the cristobalite-type PON(101) surface (space group I212121) was studied in r2SCAN meta-GGA (remark: may be polar), where its E_surf equals 2.02 J/m².

Within DFT (PBE), the fluorite-type AuGa2(331) surface is found to have an E_surf of 0.63 J/m².

the tetragonal Pa2Sb(001) surface (space group I4/mmm) was studied in r2SCAN meta-GGA, where its E_surf equals 0.70 J/m².

The (111) surface of OsAl12 (space group Im-3) was studied in r2SCAN meta-GGA, where its E_surf equals 1.13 J/m².

The (01-11) surface of PbLa2F2 (space group P-3m1) was studied in r2SCAN meta-GGA, where its E_surf equals 0.47 J/m².

The (111) surface of YO (space group Fm-3m) was studied in DFT (PBE), where its E_surf equals 0.70 J/m².

The (101) surface of CaSb2 (space group P21/m) was studied in DFT (PBE), where its E_surf equals 0.36 J/m².

the tetragonal BaRuGe3(100) surface (space group I4mm) was studied in r2SCAN meta-GGA, where its E_surf equals 0.83 J/m².

Within r2SCAN meta-GGA, the double perovskite Ba2ScTaO6(111) surface is found to have an E_surf of 1.65 J/m².

Within DFT (PBE), the tetragonal BaLa3Sn2(001) surface (space group P4/nmm) is found to have an E_surf of 0.26 J/m².

the rhombohedral MgGaCl3(01-15) surface (space group R-3) was studied in r2SCAN+rVV10, where its E_surf equals 0.19 J/m².

Within r2SCAN+rVV10, the trigonal CuZrTe2(0001) surface (space group P3m1) is found to have an E_surf of 0.02 J/m².

The (001) surface of BaSrGe2 (space group Pmmn) was studied in DFT (PBE), where its E_surf equals 0.23 J/m².

The (110) surface of LiBO2 (space group I-42d) was studied in r2SCAN meta-GGA, where its E_surf equals 0.89 J/m².

Within r2SCAN+rVV10, the hexagonal Zr2N2Se(10-12) surface (space group P63/mmc) is found to have an E_surf of 1.76 J/m².

the tetragonal ZrSiSe(001) surface (space group P4/nmm) was studied in r2SCAN+rVV10, where its E_surf equals 0.37 J/m².